Simulation summary

rev-vdW-DF2 gives the band of the bend of CH bonded to two C and Ir (mixed with the rock of CH2 bonded to two C; the 8th highest in wavenumber of 8 such; one mode per cell) at the reacting site after the step O-H* + Ir(EtCp)(cod) → O-Ir(cod)* + EtCpH (cod = 1,5-cyclooctadiene) on (101)-oriented alpha-cristobalite SiO2 with 4.9 Q3 Si-OH surface sites per nm² (cell area 1.6 nm²) (remark: not checked against measurements; the product may have lower forms) an IR band intensity per simulation cell (electric field along the surface normal) of 39 km/mol.